Calculated properties

harmonic transition-state theory on rev-vdW-DF2 predicts that the conversion of surface-bound H2O to surface-bound OH and one H adatom on Ir(211) with acac preadsorbed at an areal density of 1.6 nm⁻² (1.82 nm² cell, acac: acetylacetonate) (remark: this method missed its lab check on clean surfaces' barriers; the layer rearranges into a lower form than its reference; the layer has a lower arrangement that the search missed; counts from the reactant's rearranged layer; the top may be too high, as its layer is in a higher form than the reactant's; the search may have missed a lower arrangement of the layer) has a log10 of the forward rate constant in s⁻¹ (200 °C) of 6.7, a log10 of the forward rate constant in s⁻¹ (300 °C) of 7.8 and a log10 of the forward rate constant in s⁻¹ (400 °C) of 8.6.
harmonic transition-state theory on r2SCAN+rVV10//rev-vdW-DF2 predicts that the Langmuir-Hinshelwood step hfac* + N2H4* → Hhfac* + NH2NH* on Rh(100) (Hhfac: hexafluoroacetylacetone (enol), hfac: hexafluoroacetylacetonate) (remark: the same calculation in rev-vdW-DF2 missed its lab check on barriers; a lower minimum lies just before the saddle) has a log10 of the forward rate constant in s⁻¹ (200 °C, per site at unit coverages) of 12.4, a log10 of the forward rate constant in s⁻¹ (300 °C, per site at unit coverages) of 12.3 and a log10 of the forward rate constant in s⁻¹ (400 °C, per site at unit coverages) of 12.3.
harmonic transition-state theory on optB88-vdW//rev-vdW-DF2 gives the reaction Ti(N(CH3)2)2Cl2* → Ti(N(CH3)2)Cl2* + N(CH3)2* on Al-terminated Al3Ti(110) precovered with 2.9 N(CH3)2 per nm² (in-plane cell area 1.4 nm²) (remark: the same calculation in rev-vdW-DF2 missed its lab check on clean surfaces' barriers; the layer rearranges into a higher form than its reference, and a lower one may exist; may be too fast, as any rise to the separated fragments isn't counted) a log10 of the forward rate constant in s⁻¹ (200 °C) of 0.6, a log10 of the forward rate constant in s⁻¹ (300 °C) of 2.5, a log10 of the forward rate constant in s⁻¹ (400 °C) of 3.9 and a log10 of the reaction probability per collision from the gas (300 °C, if the layer doesn't block it) of -12.3.
harmonic transition-state theory on RPBE//rev-vdW-DF2 gives ligand dissociation Ru(CH3C(O)CHC(CH2)O)* → Ru* + CH3C(O)CHC(CH2)O* on the mixed Al/Ru-terminated (110) face of RuAl (remark: the saddle has no imaginary mode on a rigid slab) a log10 of the forward rate constant in s⁻¹ (200 °C) of 4.6, a log10 of the forward rate constant in s⁻¹ (300 °C) of 6.1, a log10 of the forward rate constant in s⁻¹ (400 °C) of 7.2 and a log10 of the backward rate constant in s⁻¹ (300 °C, per site at unit coverages) of 9.2.
harmonic transition-state theory on RPBE//rev-vdW-DF2 predicts that the cleavage of adsorbed SiCl4 to adsorbed SiCl3 plus adsorbed Cl on Ni/Si-terminated NiSi(111) precovered to 1.9 dmap per nm² (1.54 nm² cell, dmap: 1-dimethylamino-2-propoxide) (remark: the layer has a lower arrangement that the search missed; DFT didn't follow the whole path; may be too fast, as any rise to the separated fragments isn't counted; the reactant is unbound in this method, so this means little) has a log10 of the forward rate constant in s⁻¹ (200 °C) of -2.7, a log10 of the forward rate constant in s⁻¹ (300 °C) of -0.1 and a log10 of the forward rate constant in s⁻¹ (400 °C) of 1.8.
harmonic transition-state theory on optB88-vdW//rev-vdW-DF2 gives the Mo((CH3)3CN)2(N(CH3)2)2* → Mo((CH3)3CN)2(CH3NCH2)(N(CH3)2)* + H* step on Mo(110) with a preadsorbed CN layer of 4.6 nm⁻² (in-plane cell area 1.75 nm²) (remark: the same calculation in rev-vdW-DF2 missed its lab check on clean surfaces' barriers; the surface itself rearranges; the layer rearranges into a higher form than its reference, and a lower one may exist) a log10 of the forward rate constant in s⁻¹ (200 °C) of 7.7, a log10 of the forward rate constant in s⁻¹ (300 °C) of 8.7, a log10 of the forward rate constant in s⁻¹ (400 °C) of 9.4 and a log10 of the reaction probability per collision from the gas (300 °C, if the layer doesn't block it) of 0.0.
harmonic transition-state theory on r2SCAN+rVV10//rev-vdW-DF2 gives the reaction RuCl2(CO)3* → RuCl2(CO)2* + CO* on Ru(0001) precovered with 13.8 Al per nm² (1.02 nm² cell) (remark: the same calculation in rev-vdW-DF2 missed its lab check on clean surfaces' barriers; an adsorbed state may be short-lived; it may split as it lands; the surface itself rearranges; only an estimate, as no saddle converged; may be too fast, as any rise to the separated fragments isn't counted) a log10 of the forward rate constant in s⁻¹ (200 °C) of -0.3, a log10 of the forward rate constant in s⁻¹ (300 °C) of 2.1 and a log10 of the forward rate constant in s⁻¹ (400 °C) of 3.8.
harmonic transition-state theory on RPBE//rev-vdW-DF2 predicts that the reaction Ti(CH3)Cl3* → Ti(CH2)Cl3* + H* on Al-terminated γ-TiAl(110) precovered with 8.8 CH3 per nm² (1.37 nm² cell) (remark: the surface itself rearranges; the layer has a lower arrangement that the search missed; the search may have missed a lower arrangement of the layer; may include a further rebuilding of the surface; the layer is metastable; only an estimate, as no saddle converged; may be too fast, as any rise to the separated fragments isn't counted; the reactant is unbound in this method, so this means little) has a log10 of the forward rate constant in s⁻¹ (200 °C) of 1.0, a log10 of the forward rate constant in s⁻¹ (300 °C) of 3.1 and a log10 of the forward rate constant in s⁻¹ (400 °C) of 4.6.